PBE0-D3(BJ)/SMD//B3LYP-D4 predicts that Si-O bond breaking by HF₂⁻(aq) in SiO₂ modeled as a SiF₃-OSiH₃ cluster (1 further explicit water, etchant at 1 mol/L, an alternative to the lowest path found, associative path) (remark: this method missed its lab check; rough, as a constrained structure stands in for a saddle; with so few waters the barrier may be far off) has an effective activation Gibbs energy at 25 °C (maximum rise above the lowest preceding minimum, reactants included) of 39.5 kJ mol⁻¹.
LDA predicts that anatase-type TiO₂ containing 2 interstitial H and 1 Ti-site Pb for every 16 formula units (lowest arrangement found, stress-free, space group C2, the ideal anatase cell's axes a ≤ b) (remark: not checked against measurements) has a cell length a of 3.724 Å, a lattice constant b of 3.724 Å, a cell parameter along the c axis of 10.054 Å, a cell volume per formula unit of 34.85 Å^3 and a maximum deviation of the cell angles from 90° of 0.2 deg.